Crystal; Space group; Case; Method; Remark; Result
2H-molybdenum disulfide; #194; Nb_Mo-H_i complex, 2H polytype, at the measured lattice, charge 0, atom: S with 2 Mo at 2.41 Å and 1 Nb at 2.43 Å, 2.4 Å from the defect; PBEsol ΔSCF on r2SCAN geometries; such values missed their lab check, which had only other elements; S 2p core-level binding energy shift from the defect-free crystal -0.28 eV
diamond-cubic Ge; Fd-3m; In on Ge's site next to S on Ge's site, at the measured lattice, charge +1, atom: S with 3 Ge at 2.46 to 2.47 Å and 1 In at 2.68 Å, part of the defect; r2SCAN ΔSCF; "such values missed their lab check, which had only other elements; one k-point can split like atoms by about 0.3 eV; less sure, as charge may have moved towards the hole"; "S 2p BE shift referenced to the sulfur-on-germanium defect with charge 0 0.82 eV; final-state contribution to the S 2p core-level shift relative to S on the Ge site in charge state 0 -0.03 eV"
4H-silicon carbide; -; S_C-N_i complex, 4H polytype, charge -1, on the C site with 4 Si at 1.88 to 1.90 Å, atom: S with 4 Si at 2.08 to 2.28 Å and 1 N at 2.36 Å, part of the defect; HSE06 ΔSCF on r2SCAN geometries; such values missed their lab check, which had only other elements; S 2p BE shift referenced to the sulfur-on-carbon defect with charge +2 -2.23 eV
cubic diamond (carbon); -; S_C-S_C complex, charge +2, atom: S with 3 C at 1.66 Å and 1 S at 2.22 Å, part of the defect; PBEsol ΔSCF on r2SCAN geometries; "such values missed their lab check, which had only other elements; one k-point can split like atoms by about 0.3 eV"; S 2p BE shift referenced to the sulfur-on-carbon defect with charge +2 -3.18 eV
zinc-blende ZnS; F-43m; Al on Zn's site next to a vacancy of Zn, charge -1, atom: S with 3 Zn at 2.26 Å, 2.2 Å from the defect; r2SCAN ΔSCF; such values missed their lab check, which had only other elements; "S 2p core-level binding energy shift from the defect-free crystal -1.31 eV; S 2p initial-state CLS vs. defect-free bulk -1.36 eV; screening contribution to the S 2p binding-energy shift with respect to the pristine crystal 0.05 eV"
amorphous Al2O3 on monolayer MoS2; -; "S atom (bonded to 3 Mo at 2.38 to 2.39 Å; 3.1 Å from the defect's centre; 1.6 Å into the monolayer MoS2 from the interface) at S on O's site (charge 0; 1.0 Å into the amorphous Al2O3 from the interface) in a stack"; HSE06 ΔSCF on HSE06+D3(BJ) geometries; "atoms' shifts narrowly missed their lab check; one small model of the interface"; ΔBE (S 2p, same atom, with defect minus without) -0.08 eV
c-boron nitride; -; S_N-S_N complex, charge 0, atom: S with 4 B at 1.77 to 2.23 Å, part of the defect; HSE06 ΔSCF on r2SCAN geometries; such values missed their lab check, which had only other elements; S 2p BE shift referenced to the sulfur-on-nitrogen defect with charge +1 -2.11 eV
monoclinic hafnium oxide; #14; S_O-Sn_Hf complex, charge 0, on the O site with 3 Hf at 2.04 to 2.14 Å, atom: S with 1 Sn at 2.31 Å, 4 Hf at 2.43 to 3.12 Å and 6 O at 2.69 to 2.89 Å, part of the defect; PBEsol ΔSCF on r2SCAN geometries; such values missed their lab check, which had only other elements; S 2p BE shift referenced to the sulfur-on-oxygen defect with charge 0 0.48 eV
zinc blende indium phosphide; #216; Be_In-S_P complex, charge 0, atom: S with 1 Be at 2.36 Å and 3 In at 2.64 Å, part of the defect; HSE06 ΔSCF on r2SCAN geometries; "such values missed their lab check, which had only other elements; one k-point can split like atoms by about 0.3 eV"; S 2p BE shift referenced to the sulfur-on-phosphorus defect with charge +1 -0.31 eV